Crystal, Case, Theory, Remark, "E_act, measured from the start of the reaction coordinate [eV]", "Eb,rev referenced to the adsorbed products [eV]", Overall energy barrier including desorption (largest rise from any state to a later one) [eV]
amorphous SiO2 with a surface OH concentration of 4.1 per nm², "reaction O-H* + O-SiH2(NHtBu)* → (O)2SiH2* + tBuNH2 (later ligand exchange; following O-H* + SiH2(NHtBu)2 → O-SiH2(NHtBu)* + tBuNH2; the grafted Si is bonded to one O of the surface), cell cross-section 1.45 nm² parallel to the surface", HSE06-D3(BJ)//r2SCAN+rVV10, r2SCAN+rVV10 missed its lab check on barriers; may be largely strain; one patch of a glass that a learned potential made, 0.51, 0.38, 0.92